compound, method, shortest bond from adsorbate C to surface Pt [Å], shortest bond from adsorbate N to surface Pt [Å], longest C-C bond length within the adsorbate [Å], C-H bond length within the adsorbate [Å], C-N bond length within the adsorbate [Å], N-H bond length within the adsorbate [Å]
CH₃C(C)NH* on Pt(111), rev-vdW-DF2, 2.00, 2.07, 1.49, 1.10, 1.31, 1.02